Calculated properties

Formula; Symmetry; Functional; Isotropic Migdal–Eliashberg critical temperature including the spin-orbit interaction [K]
TiTa2Nb2; C2/m; isotropic Eliashberg theory in PBEsol, with spin-orbit coupling; 17.1